Formula  Space group  System  Method  Remark  Result
Ru(dmpd)2 adsorbed on Ru(0001)  -  dmpd: 2,4-dimethylpentadienyl  optB88-vdW//rev-vdW-DF2  the same calculation in rev-vdW-DF2 missed its lab check on binding energies  harmonic-oscillator adsorption free energy at 10 Pa, 200 °C -0.18 eV; harmonic-oscillator adsorption free energy at 10 Pa, 300 °C 0.10 eV; harmonic-oscillator adsorption free energy at 10 Pa, 400 °C 0.38 eV
AlN(10-10), with one NH2 on each top Al and one H on each top N  -  C atom (bonded to 3 H and Al; C-Al 1.95 Å) of intact adsorbed AlMe2Cl, coverage 1.08 per nm²  r²SCAN ΔSCF on r²SCAN+rVV10 geometries  its lab check passed, but had no case like this  C 1s BE (vs. E_vac of the adsorbate-free surface, one-point calibration to experiment) 287.41 eV
Ge DB (Ge_2Si back-bonded) near SiO2/relaxed Si0.25Ge0.75(001)  -  0.5 Å into the Si0.25Ge0.75 from interface 2, total charge 0, reaction: Ge• + NH3 → Ge-NH2 + H  r²SCAN  one path at one site in one model; the bonds that change differ from those named; the released atom ends up bonded, not free; the reactants have a lower arrangement; not checked against measurements  EIS relative to neutral DB + NH3(g) -0.12 eV
In-Ga-Zn oxide (amorphous, 1:2:1 metal atomic ratio)  -  In atom (bonded to 5 O; 3.56 Å from the defect) at interstitial H (charge -1; as H on metal; nearest metals Zn at 1.6 Å, Ga at 1.9 Å, Ga at 3.0 Å, Ga at 3.1 Å and Ga at 3.2 Å)  LAK on r²SCAN geometries  such values missed their lab check, which had only other elements; a learned potential made the glass; usually not the lowest form at this charge  ¹¹⁵In nuclear quadrupole coupling constant (C_Q) 183 MHz
bixbyite In2O3  Ia-3  C on O's site next to interstitial H, net spin 0 μB at charge +3 and 1 μB at charge +2, in a metastable form at charge +3  DD-r²SCAN  it has rearranged away from the named sites; one charge is never the lowest (negative U); such values missed their lab check  E(q = +3, Req of q = +2) − E(q = +3, Req of q = +3) 1.25 eV; Huang–Rhys factor for lattice relaxation after the charge-state change +2 → +3, evaluated in charge state +3 48; effective phonon energy at charge +3, +3/+2 configuration coordinate 23 meV; E(q = +2, Req of q = +3) − E(q = +2, Req of q = +2) 1.36 eV; Huang–Rhys factor for lattice relaxation after the charge-state change +3 → +2, evaluated in charge state +2 43; effective phonon energy at charge +2, +3/+2 configuration coordinate 28 meV
the gas-phase silylation CuI + SiH2Cl2 → Cu(SiHCl2) + HI  -  -  ωB97X-D3(BJ)  -  ΔS_rxn at 298 K and 1 bar 4.1 J/(mol K); ZPE correction to ΔH_rxn -8.2 kJ/mol
single Co impurity in organosilicate low-k glass (SiCOH) with one methyl group for each three Si  -  Fermi level at the middle of the band gap  PBEsol on r²SCAN geometries  not checked against measurements; the glass is a bond-switching model; a higher charge may be more stable  lowest-energy charge state 1 e
cubic Y2O3  Ia-3, No. 206  complex formed by an O monovacancy and Zr at the Y position, most favourable atomic arrangement for each defect charge  HSE  not checked against measurements  lowest principal elastic dipole moment at charge +1 and EF = Ev (positive sign: defect expands the lattice) -6.9 eV; elastic dipole P_mid (intermediate eigenvalue, positive for outward expansion of the crystal), charge +1, EF = VBM -5.3 eV; maximum eigenvalue of the elastic dipole tensor Pij for q = +1 and EF = E_VBM (positive = expansive) -3.5 eV
α-Al2O3  -  interstitial Ir, charge -2, spin 1/2, about C1 symmetry, nucleus: Ir with 4 Al at 2.21 to 2.53 Å and 4 O at 2.28 to 2.51 Å, part of the defect and with the most spin  PBEsol on HSE06 geometries  transition-metal guests' couplings missed their lab check; a lower, rearranged state exists; much of the isotropic part may be the PAW potential's error; the PAW potential made test molecules' isotropic parts too large; the orbital term is left out, and may be large; the isotropic part lacks core polarization  isotropic ¹⁹³Ir hyperfine coupling a 555 MHz
monoclinic ZrO2  -  complex formed by Ta at the Zr position and Sr at the Zr position, charge 0, spin 1/2, about C1 symmetry, nucleus: Zr with 7 O at 1.98 to 2.47 Å, 2.1 Å from the atom with the most spin  DD-PBE0 on HSE06 geometries  this charge is never the stable one; the isotropic part lacks core polarization  axial hyperfine parameter b of ⁹¹Zr (defined by A∥ = a + 2b) -0.95 MHz
zinc-blende GaAs  F-43m, No. 216  complex formed by interstitial Li and a Ga antisite on the As site, charge -1, C3v symmetry, atom: the defect's Li, with 7 Ga and 3 As as neighbours  r²SCAN  -  Einstein frequency along the stiffest axis (all other atoms fixed) 397 cm^-1; Einstein wavenumber along the intermediate principal axis (all other atoms fixed) 340 cm^-1; lowest vibrational wavenumber from the single-atom partial Hessian (all other atoms frozen) 337 cm^-1
a Si vacancy near the interface of SiO2 on 4H-SiC(11-20)  -  2.3 Å into the 4H-SiC from interface 1, at a site bonded to 4 C  r²SCAN  one site in one model; shallow levels aren't counted; the defect moves or rebonds away from this site; its rebonding leaves an atom further out short of a bond; a broken-symmetry spin state  favored charge state with the Fermi energy at the 4H-SiC VBM 2 e; stable defect charge in the n-type limit (EF = E_CBM) of 4H-SiC -2 e
clean Si(100)-p(2×2) with buckled dimers  -  one impact of a neutral 25 eV Xe atom, incidence: normal, aim offset: 0.1 Å from the highest Si, impact parameters: 0.10 Å (Si, top) and 1.82 Å (Si, 1.4 Å below top), slab: 0 K, frame: max. force on projectile  r²SCAN+rVV10 on r²SCAN geometries  not checked against measurements; one trajectory, not a mean  potential energy U, with U = 0 for the slab at rest and the projectile infinitely far away 4.02 eV
the reaction TiI4* → TiI3* + I* on Al-terminated γ-TiAl(110) precovered with 8.8 CH3 per nm²  -  1.37 nm² cell  optB88-vdW//rev-vdW-DF2  the same calculation in rev-vdW-DF2 missed its lab check on clean surfaces' barriers; the surface itself rearranges; the layer rearranges into a lower form than its reference; the layer has a lower arrangement that the search missed; counts from the reactant's rearranged layer; the search may have missed a lower arrangement of the layer; may include a further rebuilding of the surface; the layer is metastable; DFT didn't follow the whole path  energy barrier for the surface reaction from the adsorbed initial state 0.51 eV
Zr in place of one Ir atom 0.8 Å below the Si-terminated IrSi(011) surface  -  axes b < a < c  r²SCAN+rVV10 on rescaled rev-vdW-DF2 geometries  the same calculation in rev-vdW-DF2 missed its lab check on pure metals; reference state: a whole plane shifted sideways, so it may depend on the slab's size  segregation energy E_seg with respect to the same type of site at a depth of 3.5 Å (negative if this site is favoured) -0.11 eV
non-crystalline Si2N2O with 1.7 NH2, 3.4 OH and 3.4 NH terminations per nm²  -  In atom (bonded to 3 C, and to O of the surface) of intact adsorbed InMe3, coverage = 0.85/nm2  PBEsol ΔSCF on r²SCAN+rVV10 geometries  its lab check passed, but had no case like this; one small patch, and a learned potential made the glass; the surface is metastable, as it has a lower form; its calibration, in a metal, may not carry over  In 3d5/2 BE (vs. E_vac of the adsorbate-free surface, one-point calibration to experiment) 448.81 eV
amorphous Ga-Zn oxide (Ga:Zn = 5:1)  -  O atom (bonded to 2 Ga and 1 Zn; 3.90 Å from the defect) at an O vacancy holding two H (charge +2; as one H on metal and a hydroxyl; the missing O was bonded to 2 Ga and 1 Zn; nearest metals Ga at 1.8 Å, Ga at 2.1 Å, Zn at 2.5 Å, Ga at 2.9 Å and Ga at 3.1 Å)  r²SCAN  such values missed their lab check; a learned potential made the glass  ¹⁷O quadrupolar coupling constant C_Q 5.40 MHz; EFG asymmetry parameter η 0.52
pristine Cu(111)  -  Si atom (bonded to O and 3 C) of intact adsorbed SiMe3(OH), coverage = 1.14/nm2  r²SCAN ΔSCF on r²SCAN+rVV10 geometries  not checked against measurements; the hole is probably overscreened in this small cell  core-level Si 2p3/2 binding-energy shift (relative to Si bonded to O and 3 C in gaseous SiMe3(OH), after adding the adsorbate-free surface's work function) -0.28 eV; final-state (screening) part of the Si 2p3/2 shift (relative to Si bonded to O and 3 C in gaseous SiMe3(OH), after adding the adsorbate-free surface's work function) -1.66 eV
aqueous conversion of [Cu(C4H5NO4)(H2O)2] (square pyramidal, doublet, ligand bound by 1 amine N and 2 carboxyl O) to [Cu(C4H5NO4)(H2O)3] (square pyramidal, doublet, ligand bound by 1 amine N and 1 carboxyl O)  -  balanced by liquid water; ligand, in any protonation state: L-aspartate  PBE0-D3(BJ)/SMD//B3LYP-D4 with no outer waters  not checked against measurements  standard Gibbs free energy change at 25 °C -0.1 kJ/mol
α-Ge  -  complex formed by interstitial H and a C substitutional, at the measured lattice, charge 0, spin 1/2, about C3v symmetry, nucleus: Ge with 4 Ge at 2.44 to 2.45 Å, 5.98 Å from the atom with the most spin, mean of 3 alike  r²SCAN on HSE06 geometries  the isotropic part lacks core polarization  isotropic component of the germanium-73 hyperfine tensor -11.7 MHz; ⁷³Ge dipolar hyperfine constant T (A∥ = a_iso + 2T) -1.25 MHz
a-In-Ga-O (cation ratio In:Ga = 1:1)  -  O atom (of a hydroxyl; neighbours Ga at 1.90 Å (which has 5 O), In at 2.08 Å (5 O); H at 0.966 Å; 0.97 Å from the defect) at interstitial H (charge +1; as a hydroxyl; nearest metals In at 2.5 Å, Ga at 2.5 Å, Ga at 2.7 Å, Ga at 3.1 Å and Ga at 3.1 Å)  r²SCAN with half a core hole  such values missed their lab check; a learned potential made the glass; includes a lasting rearrangement of the glass  O K-edge XANES onset shift (same atom, with defect minus without) 2.32 eV; change in oxygen K-edge X-ray absorption centroid energy from that of the same atom without the defect 1.30 eV
Hf0.5Zr0.5O2:Sc,F (Pbcn, Sc cation fraction 3.12%, F anion fraction 1.56%)  -  cell and ions relaxed to zero stress, single Zr16Hf15ScO63F SQS cell  r²SCAN  not checked against measurements  shortest lattice parameter of the pseudocubic cell 4.946 angstrom; middle pseudocubic lattice parameter 5.230 angstrom; largest of the three pseudocubic cell lengths 5.732 angstrom
α-cristobalite SiO2(101) surface with 4.9 single silanol groups per nm²  -  band of the O-H stretch of hydrogen-bonded OH bonded to Si (one mode per cell) at the reacting site after the step In-O-H* + HfCl4 → In-O-HfCl3* + HCl (earlier: InMe3 binds at O-H and loses Me as CH4, then H2O replaces the grafted group's Me with OH, releasing CH4 (twice)), simulation cell of 1.6 nm²  GGA-PBEsol  not checked against measurements; another conformer than in r2SCAN+rVV10; the product may have lower forms  infrared band strength per cell for out-of-plane polarisation 410 km/mol
cubic TiN  Fm-3m, No. 225  close-packed ledge of type B (triangular microfacet) on the (111) surface, Ti-terminated,, unreconstructed single-layer step, vicinal (221) surface, terrace width 8.6 Å, second most stable edge termination in PBEsol at mid-range chemical potentials, lowest-coordinated atom Ti (CN 2), deficit of 0.33 N atoms per period relative to bulk and terraces  r²SCAN+rVV10 on rescaled PBEsol geometries  this method missed its lab check; run without spin, though a magnetic state lies lower; the unreconstructed terrace may be unstable against steps  E_step per period (μ halfway between the pure-element limits) 860 meV; step energy per unit length at chemical potentials midway between the pure-element limits 287.1 meV/Å; formation energy per step period at the chemical potential of elemental titanium 178 meV; formation energy per step period at the chemical potential of elemental nitrogen 1542 meV
zircon-type HfSiO4  -  interstitial Ag  r²SCAN  -  silver Bader net charge at a total defect charge of +3 1.09 e; silver Bader net charge at a total defect charge of +2 0.87 e; silver Bader net charge at a total defect charge of +1 0.55 e; silver Bader net charge at a total defect charge of -1 -0.29 e
cubic AlAs  F-43m, No. 216  under [110] uniaxial compressive stress  r²SCAN  past the first instability in r2SCAN  effective elastic modulus of the slowest sound wave at a compressive strain of 14% -3.4 GPa; effective elastic modulus of the slowest sound wave at a compressive strain of 16% -8.8 GPa; effective elastic modulus of the slowest sound wave at a compressive strain of 18% -11.1 GPa
intermediate of the gas-phase ligand exchange Ti(N(CH3)2)2Cl2 + BH3 → TiH(N(CH3)2)2Cl + BH2Cl  -  in the singlet state, with the new bonds and those yet to be cleaved  ωB97X-D3(BJ)  -  entropy with respect to the infinitely separated reactants (298 K, 1 bar) -159.8 J/(mol K); length of the extra titanium-boron bond connecting the two reaction partners 2.32 angstrom; Ti–B Mayer BO (additional inter-reactant bond) 0.33; length of the extra titanium-hydrogen bond connecting the two reaction partners 2.16 angstrom; Ti–H Mayer BO (additional inter-reactant bond) 0.15; total Hirshfeld charge of the reactant 1 fragment 0.15 e
Si (Fd-3m) with In on 0.781% of the Si sites (3.9×10²⁰ cm⁻³)  -  periodic array of neutral dopants, at the undoped r2SCAN lattice, no spin-orbit coupling  TASK on r²SCAN geometries  not checked against measurements  doping-induced shift of the lowest VBM-derived level -0.427 eV; spectral weight (SW) of the lowest of the levels split from the top of the valence band 18 %; dopant-induced energy shift of the second-lowest-lying state split from the valence-band edge 0.150 eV; spectral weight of the second-lowest VBM-derived level 81 %
[Sn(NH3)(OH)(H2O)2]⁺ cation in water  -  sawhorse geometry, spin singlet  B3LYP-D4/C-PCM with 12 explicit outer waters  -  number of H-bonds donated by the solute to the outer waters 4
cubic Mg3CdTe4  P-43m, No. 215  Re at the Mg position, ordered alloy, elemental reference states for all atomic chemical potentials  HSE  a hybrid suits this metal reservoir poorly; not checked against measurements  formation energy ΔEf with the Fermi level at the center of the bandgap 5.07 eV; lowest-formation-energy charge state at midgap 0.00 e; formation energy at the VBM for charge state +2 3.63 eV; formation energy at the VBM for charge state +1 4.04 eV; formation energy at the VBM for charge state 0 5.07 eV
polar Pca2₁ phase of ZrO2 with 3.12 cat.% Be and compensating vacancies on 1.56% of O sites  -  polar-phase (001) in-plane lattice, ε∥ = -2%, this phase in its lowest-energy epitaxial orientation, single quasirandom Zr31BeO63 supercell  r²SCAN+rVV10  not checked against measurements  ΔE vs. polar Pca21 film -20.4 meV per formula unit
amorphous InGaZnO4 surface carrying 6.9 × 10¹⁴ OH/cm²  -  band of the Al-O stretch of OH bonded to Al and Zn (mixed with the Al-O stretch of OH bonded to Al and In; one mode per cell) at the reacting site after the step O-AlCl2* + H2O → O-AlCl(OH)* + HCl (earlier: AlCl3 monomer binds at O-H and loses Cl as HCl), simulation cell of 1.2 nm²  r²SCAN+rVV10  such values missed their lab check in r2SCAN+rVV10; one small patch, and a learned potential made the glass; noisy force constants; the product may have lower forms  harmonic frequency 673 cm^-1